Calculated properties

According to a fit to the RPA's screening (on r2SCAN's bands), Ga2GeO5 (P-1) has a reciprocal screening length of 1.45 Å⁻¹.

According to a fit to the RPA's screening (on r2SCAN's bands), Ga2SiS (I-42d) has a reciprocal screening length of 1.21 Å⁻¹.

According to a fit to the RPA's screening (on r2SCAN's bands), phoenicochroite (lead chromate oxide) has a reciprocal screening length of 1.28 Å⁻¹.

At the a fit to the RPA's screening (on r2SCAN's bands) level, Mg7Si8O24 (C2/m) shows a reciprocal screening length of 1.41 Å⁻¹.